When Cd2ZnS3 (Imm2) is calculated with DFT-PBEsol, the arithmetic mean of the Voigt and Reuss shear moduli is 21.86 GPa, the VRH Young's modulus is 59.11 GPa, the polycrystalline Poisson's ratio ν (Hill average) is 0.352, the longitudinal wave velocity of the polycrystalline aggregate is 4.519 km/s and the transverse wave speed cT in a polycrystalline solid is 2.158 km/s. We ran DFT-PBE on InAlN2 (P3m1) and found that its average volume per atom is 13.2 Å³/atom.